First-principles data

Formula & System & Theory & Remark & Result \\
\hline
a free-standing (211) film of 5 cation layers cut from antipolar orthorhombic (Pbca) Hf0.5Zr0.5O2 & indexed on a 10.0 × 5.2 × 5.1 Å cell, Hf and Zr in alternate planes, at +3% biaxial strain, bare & r2SCAN+rVV10 & this method missed its lab check; it may have no barrier to the lower form; only metastable & change from the bulk in the spacing between cation layers 1 and 2 (counted from the face with the higher vacuum level) -0.3 %; change from the bulk in the spacing between cation layers 2 and 3 (counted from the face with the higher vacuum level) -1.7 %; change from the bulk in the spacing between cation layers 3 and 4 (counted from the face with the higher vacuum level) -1.7 %; change from the bulk in the spacing between cation layers 4 and 5 (counted from the face with the higher vacuum level) -0.2 % \\
vacuum-separated ZrO$_2$ (101) slab containing 8 cation planes and constructed from the non-centrosymmetric orthorhombic structure (space group Pca2_1) & polar c axis, coverage of 5 H$_2$O per 37 Å² on each face & r2SCAN+rVV10 & not checked against measurements; it may have no barrier to the lower form; only metastable & change from the bulk in the spacing between cation layers 1 and 2 (counted from the polarization's positive face) -7.8 %; change from the bulk in the spacing between cation layers 3 and 4 (counted from the polarization's positive face) 0.8 %; change from the bulk in the spacing between cation layers 4 and 5 (counted from the polarization's positive face) 0.7 %; change from the bulk in the spacing between cation layers 5 and 6 (counted from the polarization's positive face) 1.0 %; change from the bulk in the spacing between cation layers 6 and 7 (counted from the polarization's positive face) 0.8 % \\